Hf2SeTe3 (Pm, monoclinic), two-dimensional structure, 3L by rVV10 -> DOS within ~0.2 eV of EF 0.191 states/eV per atom
BaCu2P4(010) slab (Fddd, orthorhombic), 10.0 Å thin film by DFT (PBEsol) -> DOS within ~0.2 eV of EF 0.193 states/eV per atom
IrNiSe4 (C2/m, monoclinic) by rev-vdW-DF2 -> DOS within ~0.2 eV of EF 0.433 states/eV per atom
HfTa2NbN4(11-20) slab (P3m1, trigonal), 4.5 Å thin film by r2SCAN+SOC -> DOS within ~0.2 eV of EF 0.533 states/eV per atom
OsO2Cl2 (I4/mmm), sheet, 1 layer by DFT (LDA) (remark: doubtful) -> DOS within ~0.2 eV of EF 1.078 states/eV per atom, maximum local spin moment 0.001 μB
TiVRuSn(110) slab (F-43m, cubic), 6.7 Å thin film by vdW-DF-cx -> DOS within ~0.2 eV of EF 0.914 states/eV per atom, DOS spin polarization near EF 31.50 %, maximum local spin moment 2.396 μB
SnTe2 (P-3m1), (0001) surface, 11.4 Å film by HISS -> DOS within ~0.2 eV of EF 0.189 states/eV per atom
RuCo2PtAl4(11-20) slab (R-3m, rhombohedral), 10.3 Å thin film by DFT (r2SCAN) (remark: doubtful) -> DOS within ~0.2 eV of EF 0.476 states/eV per atom
TiSiGe(001) slab (P2/c, monoclinic), 4.2 Å thin film by DFT (r2SCAN) -> DOS within ~0.2 eV of EF 0.461 states/eV per atom
Ba2TaO4(001) slab (I4/mmm, tetragonal), 6.6 Å thin film by MGGAC -> DOS within ~0.2 eV of EF 0.274 states/eV per atom
SrAu2Cu (R-3m, rhombohedral) by TASK -> DOS within ~0.2 eV of EF 0.226 states/eV per atom, mean magnitude of the group velocity on the Fermi surface 8.815 10⁵ m/s
delta-Al3Ni2(11-20) slab (P-3m1, trigonal), 6.0 Å thin film by r2SCAN+rVV10 (remark: doubtful) -> DOS within ~0.2 eV of EF 0.476 states/eV per atom